Simulation summary

According to r2SCAN+rVV10, the band of the symmetric C-H stretch of CH3 bonded to O (3 modes per cell) at the reacting site after the step Hf-O-H* + Ti(OMe)4 → Hf-O-Ti(OMe)3* + MeOH (earlier: HfCl4 binds at O-H and loses Cl as HCl, then H2O replaces the grafted group's Cl with OH, releasing HCl (three times)) on OH-terminated α-cristobalite SiO2(101) with 4.9 single Si-OH groups per nm² (simulation cell of 1.6 nm²) (remark: the product may have lower forms) has an average bond length for the stretching mode of 1.094 Å and a Cartesian interatomic force constant along the bond of 29.5 eV/Å².